{"compound": "pristine RuAl (110) facet", "system": "reacted MoF6 (split into F5Mo (on Al and Ru) and F (on Al and Ru)), adsorbed at a surface density of 1.00 × 10¹⁴ per cm²", "method": "r²SCAN on r²SCAN+rVV10 geometries", "remark": "other products may be lower", "electron work function (EWF) with adsorbate [eV]": 5.25}
{"compound": "clean Cu(111) surface", "system": "intact adsorbed NO, adsorbed at a surface density of 1.14 × 10¹⁴ per cm²", "method": "r²SCAN on r²SCAN+rVV10 geometries", "electron work function (EWF) with adsorbate [eV]": 5.08}
{"compound": "clean Ru(0001) surface", "system": "adsorbed product of the step W(CO)5* → W(CO)4* + CO* (earlier: W(CO)6 dissociates at its bond to CO), adsorbed at a surface density of 0.99 × 10¹⁴ per cm²", "method": "r²SCAN on r²SCAN+rVV10 geometries", "remark": "the product may have lower forms", "electron work function (EWF) with adsorbate [eV]": 5.61}
{"compound": "Mo(110)-(2×1)-O (θ = 1/2, 3-fold hollow sites)", "system": "intact adsorbed benzaldehyde, adsorbed at a surface density of 0.89 × 10¹⁴ per cm²", "method": "r²SCAN on r²SCAN+rVV10 geometries", "electron work function (EWF) with adsorbate [eV]": 4.75}
{"compound": "CoSi₂(111) (bare, Si-Co-Si termination)", "system": "intact adsorbed AlEt3, adsorbed at a surface density of 0.91 × 10¹⁴ per cm²", "method": "r²SCAN on r²SCAN+rVV10 geometries", "remark": "at best metastable, as a reacted form is lower", "electron work function (EWF) with adsorbate [eV]": 4.69}